DFT results

| formula | symmetry | system | functional | remark | result |
|---|---|---|---|---|---|
| CF₂(ads) → CF(ads) + F(ads) on the Rh(111) surface | - | - | harmonic transition-state theory on RPBE//rev-vdW-DF2 | - | log10(kf/s⁻¹) at 200 °C 8.5; log10(kf/s⁻¹) at 300 °C 9.2; log10(kf/s⁻¹) at 400 °C 9.8; 300 °C reverse rate constant per site at unit coverages, log10(k/s⁻¹) 3.9 |
| B-Ta₂O₅ | - | Ru substituting for Ta | r2SCAN with HSE06 band edges | less sure for a partly filled d or f shell; a charge may not be stable; the host's gap is unsure | (3+/2+) charge transition level above the VBM 0.83 eV; (3+/2+) charge transition level below the CBM 3.91 eV; (2+/1+) charge transition level above the VBM 1.05 eV; (2+/1+) charge transition level below the CBM 3.69 eV |
| free-standing (1̄01) slab of monoclinic (P21/c) ZrO₂ with 8 cation layers | - | after adsorption of 1 H₂O per 35 Å² on each of the two surfaces | one-shot HSE06 on r2SCAN+rVV10 orbitals and geometries | the same calculation in r2SCAN+rVV10 missed its lab check | γ_surf (mean of both faces, relative to the crystal and free H2O at 0 K) 0.59 J m-2; total-energy change on adsorption per H₂O added to the pristine slab (negative if stabilizing) -1.710 eV |
| the gas-phase ligand exchange TiI4 + AlCl3 → TiClI3 + AlCl2I | - | - | PBE0-D3(BJ)//ωB97X-D3(BJ) | not checked against measurements | heat of reaction ΔH at 298 K 1.2 kJ mol⁻¹ |
| MgCu2-type HfMo₂ | - | Fuchs–Sondheimer p = 0, no grain-boundary scattering, averaged over orientations | RPBE + a Boltzmann size-effect model | not checked against measurements; its bulk resistivity comes from a calculation that missed its lab check | 295 K resistivity of a square nanowire, 5 nm × 5 nm cross-section 36.7 micro-ohm cm; 295 K resistivity of a square nanowire, 10 nm × 10 nm cross-section 24.6 micro-ohm cm; 295 K resistivity of a square nanowire, 20 nm × 20 nm cross-section 18.4 micro-ohm cm; 295 K resistivity of a square nanowire, 50 nm × 50 nm cross-section 14.9 micro-ohm cm |
| gaseous Fe(CO)5 | - | from the crystal with space group C2/c, 2 formula units per primitive cell | rev-vdW-DF2 | - | net dipole moment 0.01 D; lowest harmonic frequency ω_min 50 1/cm; Fe-C bond length (avg.) 1.794 Å |
| Si dangling bond (backed by three N) near the interface of SiO2 on Si3N4 (model 2) | - | a-Si₃N₄ side of interface 1, d = 2.3 Å | DFT (r2SCAN) | one site in one model; shallow levels aren't counted | preferred charge state for a Fermi level at the valence band top of amorphous Si₃N₄ 1 e; charge state of lowest formation energy at the conduction band minimum of amorphous Si₃N₄ -1 e |
| nitrogen-on-oxygen substitutional defect in amorphous indium-gallium-zinc oxide (In:Ga:Zn molar ratio of 2:3:1) | - | O site, d(O–Ga) = 1.94, 2.06 Å and d(O–In) = 2.23, 2.37 Å in the pristine structure | HSE06 (relaxed in HSE06) | a learned potential made the glass; not checked against measurements, and a related check on crystals missed; one site in one model | (1+/0) charge transition level below the CBM 0.27 eV; (0/1-) charge transition level below the CBM 1.36 eV; (1+/1-) charge transition level above the VBM 1.77 eV; (1+/0) charge transition level above the VBM 2.31 eV; (0/1-) charge transition level above the VBM 1.23 eV |
| amorphous In-Ga oxide (In:Ga = 1:1) | - | metal atom (of those within 4 Å) whose 1s level changes most at an O vacancy (charge +2) | HSE06 on r2SCAN geometries | such values missed their lab check, which had only other elements; a learned potential made the glass; some sites include a lasting rearrangement of the glass | unsigned ¹¹⁵In QCC (C_Q), avg. of 10 In sites 255 MHz; ¹¹⁵In C_Q magnitude (min. of 10 In sites) 105 MHz; maximum magnitude of the ¹¹⁵In quadrupolar coupling constant C_Q over 10 In sites 414 MHz; standard deviation (1σ) of the magnitude of the ¹¹⁵In quadrupolar coupling constant C_Q over 10 In sites 93 MHz; average magnitude of C_Q = e²qQ/h for ¹¹⁵In over the 4 sites with In–O coordination number 5 220 MHz; average magnitude of C_Q = e²qQ/h for ¹¹⁵In over the 4 sites with In–O coordination number 6 256 MHz |
| 4H-SiC | - | O substituting for C adjacent to an interstitial H atom, 4H polytype, charge 0, spin 1/2, on the quasi-cubic site of C, about C1 symmetry, nucleus: Si with 4 C at 1.88 to 1.89 Å, 2.96 Å from the atom with the most spin | hybrid DFT (HSE06) | this charge is never the stable one; rough, as it's sensitive to the k-mesh; the isotropic part lacks core polarization | ²⁹Si HFC Axx (principal value of smallest magnitude) -17.2 MHz; ²⁹Si hyperfine parameter A2 (principal values ordered by magnitude) -18.2 MHz; ²⁹Si HF tensor principal value Aii (largest in magnitude) -23.9 MHz |
| the reaction Ru(PhEt)(chd)* → Ru(cyclo[C(CHCH3)CHCHCHCHCH])(chd)* + H* on Ru(0001) precovered with 3.8 NH per nm² | - | 1.59 nm² cell, PhEt: ethylbenzene, chd: 1,3-cyclohexadiene | harmonic transition-state theory on RPBE//rev-vdW-DF2 | any barrier to entering the layer is left out; may be too fast, as any rise to the separated fragments isn't counted | log10 of the reactive sticking probability at 300 °C, assuming no blocking by the layer -19.4 |
| inverse perovskite Ti₃AlN | - | geometry optimized at the r²SCAN level | r2SCAN + Boltzmann transport with a constant mean free path | not checked against measurements; the lattice has imaginary phonons at 295 K in one or more functionals | transverse orbital magnetoresistance Δρ/ρ at Bλ = 100 T nm (averaged over three axes) 2.3 %; transverse orbital magnetoresistance Δρ/ρ at Bλ = 1000 T nm (averaged over three axes) 77 %; orbital Δρ∥/ρ0 averaged over three axes at Bℓ = 100 T·nm 1.4 %; orbital Δρ∥/ρ0 averaged over three axes at Bℓ = 1000 T·nm 24 % |
| alpha-Al2O3 | R-3c | Sn on Al's site, charge -1, no free-carrier scattering, 1e20 defects/cm³ | HSE06 (partly with r2SCAN force constants) + T-matrix and Boltzmann transport | the same calculation in r2SCAN missed its lab check on dopants that give free carriers | average inverse relaxation time for phonon-defect scattering at 2 THz (mass term only) 1.2 ns⁻¹; average inverse relaxation time for phonon-defect scattering at 3 THz (mass term only) 11 ns⁻¹; average inverse relaxation time for phonon-defect scattering at 4 THz (mass term only) 99 ns⁻¹; average inverse relaxation time for phonon-defect scattering at 6 THz (mass term only) 140 ns⁻¹; average inverse relaxation time for phonon-defect scattering at 8 THz (mass term only) 76 ns⁻¹; average inverse relaxation time for phonon-defect scattering at 12 THz (mass term only) 41 ns⁻¹ |
| AlMe2Cl adsorbed on bare RuAl(110) | - | coverage 1.00 per nm², intact | r2SCAN+rVV10 | this method missed its lab check; at best metastable, as a reacted form is lower in r2SCAN+rVV10 | adsorption energy referenced to half a gas-phase [AlMe2Cl]2 molecule -1.50 eV |
| bare W(110) | - | ordered monolayer of the sulfonic acid C10H5F17O3S (R-SO3H → RSO3* + ½ H2, R = 1H,1H,2H,2H-perfluorodecyl), 2.83 molecules per nm², 1 per cell | optB88-vdW on rev-vdW-DF2 geometries | not checked against measurements | monolayer formation energy per molecule from the uncoated substrate and the vapor (negative values favorable) -3.58 eV |
| gas-phase ion-pair formation e⁻ + SrMe → Sr⁺ + CH3⁻ + e⁻ | - | - | r2SCAN-D4//ωB97X-D3(BJ) | not checked against measurements | reaction threshold energy from thermochemistry at 0 K 7.16 eV |
| Os vacancy at the Al-terminated OsAl(111) surface (CsCl structure) | - | lowest-energy termination, no surface reconstruction | DFT (r2SCAN) | not checked against measurements; may depend on the cell's size; uses lower magnetic states in which it wasn't relaxed; this ideal face wouldn't be stable in equilibrium | harmonic transition state theory attempt frequency 0.91 THz; absolute value of the transition-state imaginary frequency 1.7 THz |
| α-quartz SiO₂ | - | Zn substituting for Si, charge -2, atom: Si with 4 O at 1.56 to 1.65 Å, 3.1 Å from the defect | HSE06 ΔSCF on r2SCAN geometries | such values missed their lab check; the frozen core may make Si's shifts 10 to 20% too large | change in silicon 2p binding energy from its perfect-crystal value -2.63 eV |
| CaNi₂P₂ | I4/mmm, #139 | - | DFT (r2SCAN) | not checked against measurements | spin-summed Fermi surface area 24.9 Å⁻²; Fermi velocity averaged over the Fermi surface 5.50 ×10⁵ m/s; electronic density of states at the Fermi energy, N(EF) 0.405 states/(eV atom) |
| α-AlF₃(011̄2) + 1 AlF₃ | - | ligand transfer F* + SiCl4 → Cl* + SiFCl3, which hands Cl to the added Al atom (originally bonded to 5 F; already with 1 Cl in place of as many F), simulation cell with a 1.92 nm² cross-section parallel to the surface | transition-state theory on HSE06-D3(BJ)//r2SCAN+rVV10 | r2SCAN+rVV10 missed its lab check on barriers; a lower path may exist; the barrier may be largely the molecule's release from another site | log10 of the rate in s⁻¹ at which a free site reacts over the barrier with the gas at 1 Torr, 150 °C -7.0; log10 of the rate in s⁻¹ at which a free site reacts over the barrier with the gas at 1 Torr, 250 °C -5.3; log10 of the rate in s⁻¹ at which a free site reacts over the barrier with the gas at 1 Torr, 350 °C -4.2; log10(k/s⁻¹) from the adsorbed state at 150 °C -2.6; log10(k/s⁻¹) from the adsorbed state at 250 °C 0.3; log10(k/s⁻¹) from the adsorbed state at 350 °C 2.3 |
| pristine (110) facet of Mo | - | ordered monolayer of the carboxylic acid C9H18O2 (R-COOH → RCOO* + ½ H2, R = octyl), grafting density 3.58 molecules/nm², 1 per simulation cell | r2SCAN+rVV10 on rev-vdW-DF2 geometries | not checked against measurements | bare-substrate work function 4.76 eV |
| SiMe2Cl2 adsorbed on bare NiSi(010), in the setting Pnma, whose b is the shortest axis | - | coverage 0.89 per nm², reacted: split into SiC2H6Cl (on Ni and Si) and Cl (on Si), 1 Si-Cl bond opened | r2SCAN+rVV10 | not checked against measurements; the thin slab distorts; the surface is metastable, as it has a lower form; other products may be lower | ΔE_ads, reactive, from the gas phase (exothermic < 0) -1.99 eV |
| OH/H-terminated Si(100)-(2×1) (one of each per dimer, all OH on the same side of the dimer row) | - | Cl atom (bonded to Si of the surface; one of 2 alike) of reacted Cl2 (split into 2 × Cl (on Si)), areal coverage of 0.85 per square nanometer | r2SCAN ΔSCF on r2SCAN+rVV10 geometries | not checked against measurements; other products may be lower | ΔBE(Cl 2p3/2) vs. Cl bonded to Cl in Cl₂(g) -4.12 eV; initial-state part of the Cl 2p3/2 XPS chemical shift relative to chlorine bonded to one neighboring chlorine in Cl₂ vapor -1.68 eV; Cl 2p3/2 binding-energy shift due to final-state effects (relative to Cl bonded to Cl in Cl₂ gas) -2.44 eV |
| MoOCl₂ on β-Mo₂N(001) with both Mo and N atoms in the terminating layer | - | - | detailed balance with unit sticking on RPBE//rev-vdW-DF2 | the same calculation in rev-vdW-DF2 missed its lab check on binding energies; some starts fell apart, so it may be short-lived | lg(k_des/s⁻¹) at T = 200 °C -14.7; lg(k_des/s⁻¹) at T = 300 °C -8.8; lg(k_des/s⁻¹) at T = 400 °C -4.7 |
| isolated neutral Li–Ti diatomic system | - | most stable electronic state found, E = 0 for the dissociated atoms | scalar-relativistic MP2 | not checked against measurements | energy relative to the separated atoms at R = 0.7 Å 73.02 eV; energy relative to the separated atoms at R = 0.8 Å 47.02 eV; energy relative to the separated atoms at R = 0.9 Å 30.01 eV; energy relative to the separated atoms at R = 1 Å 19.19 eV; energy relative to the separated atoms at R = 1.1 Å 12.52 eV; energy relative to the separated atoms at R = 1.2 Å 8.521 eV |
| OH-terminated amorphous HfO₂ (6.7 OH nm⁻²) | - | C atom (bonded to 2 H, N and C) of intact adsorbed BuNH2, areal coverage of 0.84 per square nanometer | PBEsol ΔSCF on r2SCAN+rVV10 geometries | not checked against measurements; one small patch, and a learned potential made the glass | core-level C 1s binding-energy shift (relative to C bonded to 2 H, N and C in gaseous BuNH2) -0.72 eV |
| gaseous Zr(NMe2)3⁻ | - | singlet, anion of: tris(dimethylamido)zirconium | r2SCAN-D4//ωB97X-D3(BJ) | more diffuse functions might bind the anion more | singlet–triplet splitting ΔEST (triplet minus singlet, no ZPE) 0.34 eV |
| TaN(100) (cubic, clean, distorted) | - | surface Ta atom (bonded to 5 N, and to 2 C of the adsorbate; 0.6 Å below the adsorbate-free surface's top heavy atom; one of 2 alike) beside intact adsorbed pyridine, areal coverage of 0.65 per square nanometer | RPBE ΔSCF on r2SCAN+rVV10 geometries | its lab check passed, but had no case like this; the thin slab distorts; the surface is metastable, as it has a lower form; the slab is probably too thin, so it may be 0.4 eV off; its calibration, in a metal, may not carry over | tantalum 4f7/2 electron binding energy below the Fermi level after calibration against a single experimental peak 23.77 eV |
| tetragonal (P42/nmc) ZrO2 with N on 3.12% of the anion sites and F on 3.12% of the anion sites | - | stress-free, Zr32O60N2F2 cell | hybrid DFT (HSE06) | not checked against measurements | calculated band gap (counting any defect levels) 5.19 eV |
| an interstitial N2 molecule in amorphous In-Zn oxide (In:Zn = 1:5) | - | charge 0, as an N2 molecule, with N bonded to no metal, and N bonded to Zn at 2.21 Å | DFT (r2SCAN) | a learned potential made the glass | distance between the two bonded nitrogen atoms 1.099 Å; harmonic wavenumber of the highest localised defect vibration (host immobilised) 2318 1/cm; mean Bader charge on those nitrogen atoms -0.07 e |
| ordered Hf₀.₅Zr₀.₅O₂ | Pc, #7 | missing O atom adjacent to an interstitial H atom, polar orthorhombic phase, Hf and Zr in alternate (001) planes, charge -3, on the O site with 2 Zr at 2.04 to 2.16 Å and 1 Hf at 2.13 Å, atom: Hf with 1 H at 2.04 Å and 6 O at 2.04 to 2.22 Å, 2.0 Å from the defect | PBEsol ΔSCF on r2SCAN geometries | such values missed their lab check, which had only other elements; the frozen core may make Hf's shifts 10 to 20% too large; less sure, as charge may have moved towards the hole | change in hafnium 4f binding energy from its perfect-crystal value -0.68 eV |
| (010) surface of β-Ga₂O₃, hydroxylated with 5.8 terminal and 5.8 bridging OH groups per nm², following replacement of 8.7 of these groups per nm² with chlorine atoms | - | simulation cell with a 1.37 nm² cross-section parallel to the surface | RPBE//r2SCAN+rVV10 | a rebuilt layer, which a real surface needn't reach | E_vac(modified) − E_vac(unmodified), each relative to the potential deep in the slab 1.65 eV |